Computed values

Q: What does r2SCAN+rVV10 with HSE06 band edges give for a F-for-Se substitution (F_Se) in As2Se3 (P-1, No. 2) (atomic position 2i: 0.32, 0.78, 0.89)?
A: The emission width at 300 K (hole capture at charge 0) is 0.36 eV.

Q: What does r2SCAN with HSE06 band edges give for vanadium on the Ca site in V2Ca2O7 (C2/m, No. 12)?
A: The emission width at 300 K (electron capture at charge +2) is 0.59 eV.

Q: What does r2SCAN+rVV10 with HSE06 band edges give for Sn on the Zr site (Sn_Zr) in SnZrS3 (Pnma, No. 62)?
A: The emission width at 300 K (hole capture at charge -1) is 0.34 eV.

Q: What does r2SCAN with HSE06 band edges give for a Mg-for-Ga substitution (Mg_Ga) in β-GaNaO2 (remark: further charges may be stable)?
A: The emission width at 300 K (electron capture at charge 0) is 0.63 eV.

Q: What does r2SCAN with HSE06 band edges give for a vacant O site (Va_O) in NaBS2O8 (P2/c, No. 13) (4g site at (0.33, 0.34, 0.81)) (remark: further charges may be stable)?
A: The emission width at 300 K (electron capture at charge +2) is 1.21 eV.

Q: What does r2SCAN with HSE06 band edges give for S on Cl's site in Sr2(CN2)Cl2 (C2/m)?
A: The emission width at 300 K (electron capture at charge 0) is 0.55 eV.

Q: What does r2SCAN with HSE06 band edges give for a Cu interstitial defect (Cu_i) in magnesite (MgCO3)?
A: The emission width at 300 K (hole capture at charge 0) is 0.98 eV.

Task: estimate the r2SCAN with HSE06 band edges result for a Zr-for-Tb substitution (Zr_Tb) in Ag2ErTbSe4 (Cmm2, No. 35) (remark: further charges may be stable).
Answer: emission width at 300 K (hole capture at charge 0) 0.27 eV